Calculated properties

| Crystal | Space group | System | Functional | Remark | Result |
|---|---|---|---|---|---|
| calcium gallium silicide (Ca2GaSi) | Amm2, #38 | - | MS-B86bl | - | average DOS within approximately ±0.2 eV of the Fermi level 0.289 states/eV per atom; mean carrier speed at the Fermi energy 4.572 10⁵ m/s |
| MgCu2Se2 | - | (11-20) film, about 8 Å thick (on the ordered crystal's own axes), with S for the outermost Se | HSE12 | - | calculated bandgap energy 2.31 eV |
| intermetallic TaW7 | Pm-3, #200 | - | GGA-PBEsol | - | bulk modulus K 302 GPa |
| B5PAs3Sb (11-20) | R3m, #160 | film 5.1 angstroms in thickness | DFT-LDA | - | vacuum work function 5.58 eV |
| intermetallic ScFe5Ga7 | Cm, #8 | neutral vacant Fe site (next to 4 Fe and 6 Ga), supercell size: 26 atoms | r2SCAN meta-GGA | - | average DOS within approximately ±0.4 eV of the Fermi level 0.436 states/eV per atom; spin polarisation of the electronic states near the Fermi level -21.80 %; cell spin magnetic moment 20.8 μB; highest spin magnetic moment among all atomic sites 2.704 μB |
| hafnium iron germanide (HfFe4Ge6) | I-42m, #121 | (100) slab, film 9.1 angstroms in thickness | r2SCAN meta-GGA | doubtful: the cells may be in different spin or electronic states, so their differences needn't come from the stated change | E_surf 1.53 J m⁻² |
| Ge4C (110) | C2/m, #12 | film 10.8 angstroms in thickness | GGA-PBEsol | - | vacuum work function 4.37 eV |
| intermetallic Nb3Mo | P4/mmm, #123 | neutral vacant Nb site (next to 4 Mo and 4 Nb), 32-atom simulation cell, Mo-rich chemical potentials | PET-OMat-S (machine-learned potential) | - | ΔEf 3.32 eV |
| zircon-type LuVO4 | I41/amd | P substituting for O, 12.5% P | SCAN | - | cell spin magnetic moment 1 μB; highest spin magnetic moment among all atomic sites 0.347 μB |
| Ge15C | P1, #1 | neutral vacant Ge site (site 2 of 15), 32-atom simulation cell, Ge-rich chemical potentials | GGA-PBEsol | - | ΔEf 2.53 eV |
| intermetallic Pt5Cu3 | R-3m, #166 | neutral vacant Cu site, 32-atom simulation cell, Cu-rich chemical potentials | GGA-PBEsol | doubtful | ΔEf 1.36 eV |
| Sr2As | I4/mmm | Bi substituting for As, 1 in 10 | r2SCAN+D3(BJ)-ATM | doubtful: it includes the strain energy of another functional's geometry | substitution energy E_sub 0.53 eV |
| scandium niobium germanide (ScNbGe) | I4/mmm, #139 | (001) slab, film 14.8 angstroms in thickness | HSE12 | - | average DOS within approximately ±0.2 eV of the Fermi level 0.516 states/eV per atom |
| intermetallic Au2Pd3Sn2 (001) | C2/m, #12 | film 19.6 angstroms in thickness | r2SCAN+SOC | - | vacuum work function 4.59 eV |
| lanthanum ruthenium iron silicide (La2RuFeSi4) | Amm2, #38 | (010) slab, film 10.5 angstroms in thickness | HSE06 hybrid DFT | - | calculated bandgap energy 0.00 eV |
| Sc3As2 | Pnma | (010) surface, 7.7 Å film | DFT-LDA | - | average DOS within approximately ±0.2 eV of the Fermi level 0.977 states/eV per atom |
| baddeleyite (zirconium dioxide) | - | Mg atom occupying a Zr lattice site, substitution level 1/8 | DD-RSH-CAM | - | calculated energy separation between the highest filled and lowest empty states 3.679 eV; cell spin magnetic moment 2 μB; highest spin magnetic moment among all atomic sites 0.879 μB |
| Fr2NaInF6 | Fm-3m | (110) surface, 12.7 Å film | HISS | doubtful: it includes the strain energy of another functional's geometry | E_surf 0.31 J m⁻² |
| Ta2W2VC5 | I4/mmm | - | GGA-PBEsol | - | bulk modulus K 353 GPa |
| BiSb2GaSe6 | Cm | - | rVV10 | - | ΔHf -0.31 eV per atom |
| strontium silver germanide (Sr2Ag2Ge) | C2/c, #15 | (100) slab, film 9.8 angstroms in thickness | DFT-LDA | - | vacuum work function 2.58 eV |
| Nb12InSb3 | Pmmm | neutral C interstitial, 32-atom cell | r2SCAN meta-GGA | doubtful: the average over energy may be far from the value at the Fermi level itself, and can even change the other way | average DOS within approximately ±0.4 eV of the Fermi level 0.657 states/eV per atom |
| intermetallic PdNi7 (11-20) | R-3m, #166 | film 5.0 angstroms in thickness | r2SCAN meta-GGA | - | E_surf 2.22 J m⁻² |
| ruthenium monoboride (RuB) | Immm, #71 | - | r2SCAN meta-GGA | - | unit-cell parameter a 2.917 Å; unit-cell parameter b 4.933 Å; cell parameter along the c axis 5.702 Å |